Formula, Space group, System, Theory, Result, observed
chalcopyrite zinc tin arsenide, -, -, r²SCAN, shear modulus 36 GPa; Young's modulus E 90 GPa, Young's modulus 97.7 GPa
Sr7Al16GeSi16O64, P-3, no spin, r²SCAN, enthalpy of formation -3.19 eV/atom, -
PtSe₄, P2₁/c, (100) surface, r2SCAN+rVV10, E_vac − EF 5.08 eV, -
Ca₃Cr₂O₇, Cmc2₁, -, r²SCAN, net magnetic moment μ 0.00 μB per atom, -